First-principles data

With GGA-PBE, we obtain for the (100) surface of TaW2 (Fmmm) (4.8 Å film) (remark: doubtful: it includes the strain energy of another functional's geometry) a γ_surf of 3.74 J/m^2.

With PBE+D3(BJ), we obtain for Ga replacing Sn (Ga_Sn) (site 1 of 2) in ordered Hf0.5Ti0.5SnS4 (P3m1) (site fraction 1/6) an a of 3.570 Å, a lattice constant c of 22.46 Å, a mean dopant-site bond length (CN = 6) of 2.468 Å and a change in average atomic volume of -2.700 %.

With GGA-PBEsol, we obtain for ZnBi(001) (Pbca) (film 12.4 angstroms in thickness) a mean distance to the closest neighbouring atom of 2.644 Å, a vertical distance between the film's topmost and bottommost nuclei of 10.38 Å and a minimum distance between any two atoms of 2.535 Å.

With GGA-PBE, we obtain for PbMgO2(100) (P4/nmm) (film 6.4 angstroms in thickness) a mean distance to the closest neighbouring atom of 2.073 Å, a vertical distance between the film's topmost and bottommost nuclei of 5.621 Å and a minimum distance between any two atoms of 1.893 Å.

Calculations on LiBeAs(100) (P4/nmm) (film 3.7 angstroms in thickness) with SCAN yield an ionization potential of 4.06 eV.

With r²SCAN, we obtain for ordered Sn0.375Ge0.375Si0.25 (P3m1) a near-Fermi-level density of states (DOS, window half-width ≈ 0.4 eV) of 0.057 states/eV per atom.

Calculations on FeB-type TiSi with RPBE yield a near-Fermi-level density of states (DOS, window half-width ≈ 0.4 eV) of 0.422 states/eV per atom.

With PET-OMat-S (machine-learned potential), we obtain for ordered CdSe0.25S0.5Te0.25 (Pm) a heat of formation of -0.56 eV per atom.

Calculations on ordered AlP0.25As0.5Sb0.25 (Cmmm) with GGA-PBE yield a near-Fermi-level density of states (DOS, window half-width ≈ 0.4 eV) of 0.351 states/eV per atom.

Calculations on YCoO3(11-20) (R-3c) (film 10.7 angstroms in thickness) with LDA yield an EA of 5.49 eV.

Calculations on Ta2MoCo(110) (Fm-3m) (film 8.9 angstroms in thickness) with GGA-PBE yield a γ_surf of 2.50 J/m^2.

With HSE06@PBE, we obtain for antifluorite Li2S(110) (film 10.1 angstroms in thickness) an ionization potential of 6.12 eV.